DFT results

We ran r2SCAN meta-GGA on V3NbAl2N2 (P3m1) (+3% biaxial strain in the (11-20) plane) and found that its ε⊥ (normal to the (11-20) plane) is -1.846 %.
We ran r2SCAN meta-GGA on NiAs-type aluminum phosphide (P63/mmc) (ε_biax = -1.5% in the (11-20) plane) and found that its ε⊥ (normal to the (11-20) plane) is 1.070 %.
When MgAu2Ga (P63/mmc) (+1.5% biaxial strain in the (11-20) plane) is calculated with r2SCAN meta-GGA, the ε⊥ (normal to the (11-20) plane) is -1.454 %.
We ran r2SCAN meta-GGA on ordered Ta0.5Nb0.5Pd3 (P-6m2) (ε_biax = +2% in the (11-20) plane) and found that its ε⊥ (normal to the (11-20) plane) is -1.380 %.
We ran HSE06 hybrid DFT on InGa3BP5 (R3m) (ε_biax = -1.5% in the (11-20) plane) and found that its ε⊥ (normal to the (11-20) plane) is 0.977 %.
When TaTiAl10 (R-3) (ε_biax = -1% in the (11-20) plane) is calculated with r2SCAN meta-GGA, the ε⊥ (normal to the (11-20) plane) is 0.682 %.
We ran r2SCAN meta-GGA on Sn6GeSi5 (P3m1) (ε_biax = -0.75% in the (11-20) plane) and found that its ε⊥ (normal to the (11-20) plane) is 0.521 %.
We ran r2SCAN meta-GGA on ZrTiVN3 (P3m1) (-3% biaxial strain in the (11-20) plane) and found that its ε⊥ (normal to the (11-20) plane) is 2.594 %.
We ran r2SCAN meta-GGA on α-Ta2C (P-3m1) (-1.5% biaxial strain in the (11-20) plane) and found that its ε⊥ (normal to the (11-20) plane) is 1.006 %.
We ran DFT (PBEsol) on Fe5Ge (P-3m1) (ε_biax = +1% in the (11-20) plane) and found that its ε⊥ (normal to the (11-20) plane) is -0.679 %.
We ran HSE06 hybrid DFT on CsSrCO3F (P-6m2) (ε_biax = -3% in the (11-20) plane) and found that its ε⊥ (normal to the (11-20) plane) is 2.496 %.
We ran DFT (PBEsol) on Co8NiAg (P3m1) (ε_biax = +1% in the (11-20) plane) and found that its ε⊥ (normal to the (11-20) plane) is -0.741 %.
We ran r2SCAN meta-GGA on GaBP2 (P3m1) (+0.8% biaxial strain in the (11-20) plane) and found that its ε⊥ (normal to the (11-20) plane) is -0.308 %.
We ran r2SCAN meta-GGA on trigonal BaSi2 (P-3m1) (+0.75% biaxial strain in the (11-20) plane) and found that its ε⊥ (normal to the (11-20) plane) is -0.362 %.
When ζ′-Au5Sn (ε_biax = -1.5% in the (11-20) plane) is calculated with r2SCAN meta-GGA, the ε⊥ (normal to the (11-20) plane) is 2.260 %.
When 8H-silicon carbide (P63mc) (ε_biax = -0.8% in the (11-20) plane) is calculated with HSE06 hybrid DFT, the ε⊥ (normal to the (11-20) plane) is 0.278 %.